{"compound": "MoCl⁻ formation through loss of neutral OH in DEA to gaseous MoCl(OH)", "method": "B2GP-PLYP-D3(BJ)//ωB97X-D3(BJ)", "remark": "not checked against measurements; a ground state's spin is unsure", "reaction threshold energy from thermochemistry at 0 K [eV]": 3.01}
{"compound": "low-density amorphous InGaZnO₄ (5.53 g/cm³)", "system": "O atom (bonded to 1 In, 1 Ga and 2 Zn; 2.89 Å from the defect) at interstitial H (charge -1; as H on metal; nearest metals Zn at 1.6 Å, Zn at 1.7 Å, In at 2.3 Å, Ga at 3.3 Å and Zn at 3.5 Å)", "method": "r²SCAN", "remark": "such values missed their lab check; a learned potential made the glass; usually not the lowest form at this charge; the sign means little, as η is near 1", "C_Q (e²qQ/h) of ¹⁷O [MHz]": 1.69, "η (EFG)": 0.92}